(100) Co1 Hf1 P1 surface (Pnma), top layer P, then Co | r2SCAN | direction-averaged surface stress (tensile positive): 1.4 N/m
Zn0.633Mg0.367O (P63mc), random alloy | r2SCAN | mixing energy: -3.6 meV atom⁻¹ | Ω (regular solution model): -0.031 eV per shared site | volumetric mass density: 4.66 g/cc | (V − V_Vegard)/V_Vegard: 0.1 %
La4 Rh3 (I4̄3d), dilute Si dopant | r2SCAN (remark: it replaces Rh; with a chemical potential of -1.44 eV for the replaced atom) | E_sol relative to the pure solute element: -1.10 eV
Cd1 Ge1 N2 (I4̄2d), germanium-site aluminum, equilibrated with the crystal's decomposition phases | r²SCAN with HSE06 band edges (remark: further charges may be stable) | formation energy (charge 0, Fermi level at VBM): 2.41 eV | formation energy (charge -1, Fermi level at VBM): 2.81 eV
HfTe3 (P21/m), neutral Hf vacancy, Hf-rich | r²SCAN+rVV10 | formation energy without structural relaxation: 4.94 eV
(001) Ca2 Cu1 Ge2 surface (C2/m), top layer Ca, then Cu and, on the other side, top layer CaGe, then CaGe | r2SCAN | γ_avg: 0.79 J/m^2 | mean tensile surface stress averaged over in-plane directions: 0.7 N/m
(911̄) Cr5 K1 S8 surface (C2/m), top layer CrS3 (out of Cr5 K1 S8), then KCr4S5 (out of Cr5 K1 S8) and Cr5 K1 S8 | r2SCAN | change in distance of the outermost Cr atoms from the slab midplane on relaxation: -0.31 angstrom
(001) Bi1 In1 Te1 surface (Pnma), top layer Te, then Bi, In and Te | r²SCAN+rVV10 | surface energy σ: 0.40 J/m^2
Ca3CoRhO6 (R-3c) | r2SCAN | magnetic moment at the Co site: 2.72 Bohr magnetons | magnetic moment at the Rh site: 0.36 Bohr magnetons | magnetic moment at the O site: 0.12 Bohr magnetons [lab value: ordered moment 3.7 μB (for Co, along c, ordered trigonal prismatic Co site, neutron diffraction)]
B12 Mg1 Si2 (Pnma), silicon monovacancy, on the 4c site with fractional coordinates (0.08, 0.25, 0.87) | HSE06 | (0/2+) thermodynamic transition level above the valence band edge: 0.55 eV | (0/2+) thermodynamic transition level below the conduction band edge: 2.09 eV | (-/0) thermodynamic transition level above the valence band edge: 1.17 eV | (-/0) thermodynamic transition level below the conduction band edge: 1.47 eV | (2-/-) thermodynamic transition level above the valence band edge: 1.79 eV | (2-/-) thermodynamic transition level below the conduction band edge: 0.84 eV
α-quartz SiO₂ (P3₂21), silicon-site aluminum paired with silicon-site arsenic | HSE06 | pair binding energy (p-type limit, E_F = E_v, positive means attraction): 0.27 eV | pair binding energy (E_F = E_v + E_g/2, positive means attraction): 1.33 eV | pair binding energy (n-type limit, E_F = E_c, positive means attraction): -0.92 eV | pair binding energy (neutral pair from neutral constituents, positive means attraction): 4.46 eV
(100) F6 Mg1 Zr1 surface (Fm3̄m), top layer half a plane of F, then MgZrF₄ | r2SCAN | change in distance of the outermost F atoms from the slab midplane on relaxation: 0.04 angstrom